Computed values

| Formula | Symmetry | Case | Functional | Average outward displacement of the defect's nearest neighbors [Å] | max. displacement of host atoms [Å] |
|---|---|---|---|---|---|
| Ti4PtAl7 | Pmmm | neutral titanium monovacancy (next to 10 Al and 2 Ti), 24-atom cell | PBE | -0.011 | 0.138 |